When acetylacetone (enol) adsorbed on AlN(10-10), with one F on each top Al and one H on each top N (coverage 1.08 per nm², intact) is calculated with HSE06-D3//r²SCAN+rVV10 (remark: not checked against measurements), the binding energy to the surface (negative if bound) is -0.80 eV.

When a single Ti adatom on bare α-Al2O3(0001) is calculated with PBEsol (remark: the same calculation in r2SCAN+rVV10 missed its lab check on metal adatoms), the E_ads (vs. isolated atom, negative = bound) is -3.617 eV.

When an O atom (bonded to 3 Si at 1.79 to 1.80 Å; 4.9 Å from the defect's centre; 4.7 Å into the amorphous SiO2 from the interface) at an O vacancy (charge +2; 2.0 Å into the amorphous SiO2 from the interface) in a stack of m-HfO2(001) on a-SiO2 is calculated with HSE06 ΔSCF (remark: atoms' shifts narrowly missed their lab check; one small model of the interface; atoms move off their sites), the change in the same atom's O 1s binding energy on introducing the defect is 3.11 eV.

When interstitial oxygen atom at a pure-edge Lomer dislocation in Ge (germanium) (Fd-3m) (Burgers vector 1/2⟨110⟩, line along ⟨110⟩, glide plane (001), core structure: 5/7 ring, one defect per 16.1 Å of line) is calculated with HSE06 on r²SCAN geometries (remark: the same calculation in r2SCAN missed its lab check in Si; an electronic state is unsure; the crystal between the cell's cores is strongly sheared), the dislocation binding energy for a Fermi level 0.05 eV above the valence band maximum, positive if attractive is 1.31 eV and the dislocation binding energy for a Fermi level 0.14 eV above the valence band maximum, positive if attractive is 1.31 eV.

When the Ga(OH)2(H2O)-AsH2 + H2O2 reaction in water (Ga–As bond oxidation, cluster model of GaAs) (3 further explicit waters, etchant at 1 mol/L, multistep oxidation) is calculated with ωB97M-V/C-PCM//B3LYP-D4 (remark: this method missed its lab check; the change with temperature is unreliable; B3LYP-D4 and ωB97M-V disagree, so the saddle may be misplaced; probably too high, as this functional overestimates saddles with a long O-O bond; the metal has fewer neighbors than in many solids, so may react far more easily than its film; the metal may hold too few waters; ωB97M-V's barriers on metals are below measured ones), the log10 k (Eyring, per bond, k in s⁻¹, 80 °C, 1 M etchant) is -6.7.

When a nearest-neighbor Mg_B–V_N pair in c-boron nitride (charge -2, atom: N with 3 B at 1.49 to 1.51 Å and 1 Mg at 1.90 Å, 1.9 Å from the defect) is calculated with r2SCAN (remark: the ground state's spin is unsure), the ground-state partial charge on nitrogen from Bader analysis is -2.23 e and the Δq_Bader(N) relative to the pristine bulk is -0.04 e.

We ran ωB97M-V/SMD//B3LYP-D4 on the aqueous cleavage of the Si-O bond of Si(NH2)3-OSiH3 (a cluster model of silicon oxynitride) by OH⁻ with N(CH3)4⁺ (3 further explicit waters, etchant at 1 mol/L, its parts already together, associative path) (remark: this method missed its lab check) and found that its activation free energy at 25 °C (largest rise from the reactants or any earlier minimum) is 56.7 kJ mol⁻¹ and its common logarithm of the transition-state theory (TST) rate per bond per second with 1 molar pre-associated etchant at 25 °C is 2.9.

When the Si(OH)2F-GeH3 + H2O2 reaction in water (Si–Ge bond oxidation, cluster model of SiGe) (3 further explicit waters, etchant at 1 mol/L, multistep oxidation) is calculated with ωB97M-V/SMD//B3LYP-D4 (remark: this method missed its lab check; the change with temperature is unreliable; ωB97M-V's barriers for Ge and SiGe are far above those from measured etch rates), the activation free energy at 80 °C (largest rise from the reactants or any earlier minimum) is 96.7 kJ mol⁻¹ and the log10 k (Eyring, per bond, k in s⁻¹, 80 °C, 1 M etchant) is -1.4.

We ran HSE06 on a substitutional vanadium impurity at the indium site in bixbyite indium(III) oxide (charge +1, spin 1/2, on the In site with 6 O at a mean 2.19 Å, about C2 symmetry, nucleus: O with 1 V at 1.88 Å and 3 In at 2.26 to 2.38 Å, 1.88 Å from the atom with the most spin, mean of 2 alike) and found that its isotropic ¹⁷O HFCC is 5.20 MHz, its axial component of the ¹⁷O hyperfine tensor, (A∥ − A_iso)/2 is -2.41 MHz, its eQV_zz/h at the ¹⁷O nucleus is -2.41 MHz, its ηQ is 0.79, its ∫(ρ↑ − ρ↓) dV over the atom's Voronoi cell is -0.026 electrons and its s-orbital spin population in the atom's PAW sphere is -0.001 electrons.

When InP (indium(III) phosphide) (P63mc) (wurtzite structure, in shear on (0001) along [2-1-10], other stresses relaxed) is calculated with r2SCAN (remark: this method missed its lab check), the ideal shear strength (first maximum of the true stress) is 5.64 GPa and the ratio of ideal shear strength to shear modulus is 0.200.

When an O atom (neighbours Zn at 1.83 Å (which has 3 O), Zn at 2.07 Å (4 O), Zn at 2.08 Å (4 O), Zn at 2.09 Å (4 O); 2.38 Å from the defect) at an O vacancy (charge +2; the missing O was bonded to 1 In and 3 Zn; nearest metals Zn at 2.1 Å, Zn at 2.3 Å, In at 2.6 Å, Zn at 2.9 Å and Zn at 2.9 Å) in amorphous In-Zn mixed oxide with a molar In-to-Zn ratio of 1:2 is calculated with HSE06 on r²SCAN geometries (remark: such values missed their lab check; a learned potential made the glass), the ¹⁷O quadrupole coupling constant (C_Q) is 4.25 MHz and the asymmetry parameter η of the electric field gradient tensor is 0.29.

We ran HSE06-D3(BJ)//r²SCAN+rVV10 on the reaction O-H* + MoO2Cl2 → O-MoO2Cl* + HCl (first ligand exchange) on hydroxylated wurtzite ZnO(10-10), with 3.0 terminal OH, 3.0 bridging OH and 3.0 H2O per nm² (1.34 nm² cell) (remark: r2SCAN+rVV10 missed its lab check on barriers; other bonds change too) and found that its activation energy from the adsorbed state is 0.66 eV, its transition-state energy relative to the separated reactants is -0.77 eV, its reverse barrier (from the adsorbed state) is 0.60 eV and its effective barrier with desorption included (largest climb from any state to a later one along the reaction path) is 0.79 eV.